DFT results

## orthorhombic La3CuO6 in Cmc21, neutral O vacancy (site 4 of 4), 40-atom simulation cell
r²SCAN results
average outward relaxation of the first-neighbor shell around the defect: 0.208 angstrom
maximum host-atom displacement Δr_max: 0.504 angstrom

## trigonal Ba3CaRu2O9 in P-3m1
LAK results
DOS within ~0.4 eV of EF: 0.621 states/eV per atom

## SrSnGeO5 in C2/c, neutral O interstitial, 32-atom cell, from the pure elements
GGA-PBEsol results
E_form: 1.66 eV

## (0001)-oriented rhombohedral Ta5W2 surface in R-3m, film thickness 13.0 Å
PET-OMAD-S (machine-learned potential) results
γ_surf: 3.21 J m⁻²

## (001)-oriented K2NiF4-type calcium orthosilicate surface in I4/mmm, film thickness 11.6 Å
TASK results
IP: 3.82 eV

## cubic lanthanum zirconium oxide in Fd-3m, C-for-O substitution (next to 4 La), substituted fraction x = 1/28
GGA-PBEsol results
cell spin magnetic moment: 2 Bohr magnetons
largest local spin magnetic moment μ_spin: 1.167 Bohr magnetons

## monoclinic Sc4TiO4Se4 in C2/m
MACE-MPA-0 (machine-learned potential) results
average volume per atom: 16.8 A^3/atom

## Zn3SeTe2 in P63mc, (10-10) surface, 3.6 Å film
LDA results
CBM depth below vacuum: 3.42 eV